{"formula": "Ga2AlInAs3Sb", "sg": "Cm", "case": "+1% biaxial strain in the (100) plane", "xc": "PET-OMat-S (machine-learned potential)", "lowest optical phonon at the zone centre (negative if imaginary) [cm⁻¹]": 62.37}
{"formula": "Rb2AuCuSe2", "sg": "C2/m", "xc": "r2SCAN", "lowest optical phonon at the zone centre (negative if imaginary) [cm⁻¹]": 25.73, "mean electronic relative permittivity": 4.435, "long-wavelength refractive index (mean over directions)": 2.106}
{"formula": "Hg₄SSeTe₂", "sg": "I-42m", "case": "+2.4% uniaxial strain along [110], other dimensions held", "xc": "Stillinger-Weber (force field)", "lowest optical phonon at the zone centre (negative if imaginary) [cm⁻¹]": 59.20}
{"formula": "Pd-Cu compound PdCu₂", "sg": "C2/m", "case": "+2.4% uniaxial strain along [100]", "xc": "r2SCAN", "lowest optical phonon at the zone centre (negative if imaginary) [cm⁻¹]": 105.4}
{"formula": "NaLi2MoF6", "sg": "R-3", "case": "+3% uniaxial strain along [0001]", "xc": "PBEsol", "lowest optical phonon at the zone centre (negative if imaginary) [cm⁻¹]": 106.0}
{"formula": "Nb-In compound Nb₅In", "sg": "P4/mmm", "case": "+1.2% biaxial strain in the (001) plane", "xc": "HSE06", "lowest optical phonon at the zone centre (negative if imaginary) [cm⁻¹]": 91.08}
{"formula": "platinum tin selenide PtSn₂Se₆", "sg": "R-3", "xc": "r²SCAN+D3(BJ)", "lowest optical phonon at the zone centre (negative if imaginary) [cm⁻¹]": 60.53}
{"formula": "Mg-Zr-Ru compound MgZrRu₄", "sg": "F-43m", "case": "+3% biaxial strain in the (001) plane", "xc": "PBEsol", "lowest optical phonon at the zone centre (negative if imaginary) [cm⁻¹]": 81.79}
{"formula": "ZrNbSiC", "sg": "P-6m2", "xc": "PBEsol", "lowest optical phonon at the zone centre (negative if imaginary) [cm⁻¹]": 99.87, "resistivity from phonons at 300 K (in the basal plane) [μΩ cm]": 33.30, "resistivity from phonons at 300 K (along c) [μΩ cm]": 40.86, "electron-phonon coupling constant λ": 0.619, "electrons' mean free path at 300 K [nm]": 4.536}
{"formula": "platinum gallium phosphide Pt₅GaP", "sg": "P4/mmm", "case": "-4.5% uniaxial strain along [110]", "xc": "r2SCAN", "lowest optical phonon at the zone centre (negative if imaginary) [cm⁻¹]": 57.81}
{"formula": "Y₂GeSi₂", "sg": "Immm", "xc": "PET-MAD-S 1.6 (machine-learned potential)", "lowest optical phonon at the zone centre (negative if imaginary) [cm⁻¹]": 17.01}
{"formula": "scandium indium gallium oxide Sc₂InGaO₆", "sg": "P-3m1", "case": "at 1.5 GPa", "xc": "r2SCAN", "lowest optical phonon at the zone centre (negative if imaginary) [cm⁻¹]": 66.94}
{"formula": "NbV3CN3", "sg": "P3m1", "xc": "PBEsol", "lowest optical phonon at the zone centre (negative if imaginary) [cm⁻¹]": 156.4, "resistivity from phonons at 300 K (in the basal plane) [μΩ cm]": 17.42, "resistivity from phonons at 300 K (along c) [μΩ cm]": 103.3, "electron-phonon coupling constant λ": 0.242, "electrons' mean free path at 300 K [nm]": 7.061}
{"formula": "Zr-Au-Zn compound ZrAuZn₂", "sg": "P4/mmm", "xc": "PET-OMAD-S (machine-learned potential)", "lowest optical phonon at the zone centre (negative if imaginary) [cm⁻¹]": 87.21}
{"formula": "Zr₄SiC₂P", "sg": "P-6m2", "xc": "PET-OMAD-S (machine-learned potential)", "lowest optical phonon at the zone centre (negative if imaginary) [cm⁻¹]": 100.5}
{"formula": "Hf3Te2", "sg": "I4/mmm", "case": "+3% uniaxial strain along [100]", "xc": "r²SCAN+D3(BJ)", "lowest optical phonon at the zone centre (negative if imaginary) [cm⁻¹]": 58.50}
{"formula": "D022 VNi3", "sg": "I4/mmm", "case": "+1.6% uniaxial strain along [001], other dimensions held", "xc": "PBEsol", "lowest optical phonon at the zone centre (negative if imaginary) [cm⁻¹]": 204.9}
{"formula": "Ti-Fe-Zn-Cd compound Ti₈Fe₂ZnCd", "sg": "I4/mmm", "xc": "PBEsol", "lowest optical phonon at the zone centre (negative if imaginary) [cm⁻¹]": 105.6}
{"formula": "PtNiCu6", "sg": "P4/mmm", "xc": "EAM (force field)", "lowest optical phonon at the zone centre (negative if imaginary) [cm⁻¹]": 104.5}
{"formula": "Pb2CdSnTe4", "sg": "R3m", "xc": "SevenNet-l3i5 (machine-learned potential)", "lowest optical phonon at the zone centre (negative if imaginary) [cm⁻¹]": 24.44}
{"formula": "LaZrPO₆", "sg": "P312", "xc": "r²SCAN+D3(BJ)-ATM", "lowest optical phonon at the zone centre (negative if imaginary) [cm⁻¹]": 64.09, "mean electronic relative permittivity": 3.889, "long-wavelength refractive index (mean over directions)": 1.972, "birefringence (extraordinary less ordinary index)": -0.110}
{"formula": "InScCu₂O₂Te₂", "sg": "P4mm", "case": "at 10 GPa", "xc": "PET-OMat-S (machine-learned potential)", "lowest optical phonon at the zone centre (negative if imaginary) [cm⁻¹]": 59.33}
{"formula": "alpha-quartz GeO2", "sg": "P3121", "case": "+3% biaxial strain in the (0001) plane, other dimensions held", "xc": "HSE06", "lowest optical phonon at the zone centre (negative if imaginary) [cm⁻¹]": 107.6}
{"formula": "Rh-Cu-Al compound RhCuAl₄", "sg": "R-3m", "xc": "PBEsol", "lowest optical phonon at the zone centre (negative if imaginary) [cm⁻¹]": 103.6, "resistivity from phonons at 300 K (in the basal plane) [μΩ cm]": 8.055, "resistivity from phonons at 300 K (along c) [μΩ cm]": 10.50, "electron-phonon coupling constant λ": 0.357, "electrons' mean free path at 300 K [nm]": 12.28}
{"formula": "GeSe", "sg": "Pmn2₁", "xc": "optB88-vdW", "lowest optical phonon at the zone centre (negative if imaginary) [cm⁻¹]": 48.50}
{"formula": "VPtS₃Te", "sg": "P3m1", "xc": "rVV10", "lowest optical phonon at the zone centre (negative if imaginary) [cm⁻¹]": 24.37}
{"formula": "Ni-Pt compound NiPt", "sg": "R-3m", "case": "+2.25% biaxial strain in the (10-10) plane, other dimensions held", "xc": "r2SCAN", "lowest optical phonon at the zone centre (negative if imaginary) [cm⁻¹]": 115.1}
{"formula": "W-Cr compound W₅Cr", "sg": "P4/mmm", "xc": "r2SCAN", "lowest optical phonon at the zone centre (negative if imaginary) [cm⁻¹]": 90.56}
{"formula": "rubidium sodium magnesium arsenide RbNaMg₂As₂", "sg": "P4mm", "xc": "PBEsol", "lowest optical phonon at the zone centre (negative if imaginary) [cm⁻¹]": 76.88}
{"formula": "kesterite Cu₂ZnGeS₄", "case": "+3% biaxial strain in the (100) plane, other dimensions held", "xc": "PBEsol", "lowest optical phonon at the zone centre (negative if imaginary) [cm⁻¹]": 82.74}
{"formula": "B₃AlN₃As", "sg": "Cm", "xc": "PBEsol", "lowest optical phonon at the zone centre (negative if imaginary) [cm⁻¹]": 190.9}
{"formula": "HfOHI", "sg": "R-3m", "xc": "HSE06+D3(BJ)", "lowest optical phonon at the zone centre (negative if imaginary) [cm⁻¹]": 58.91}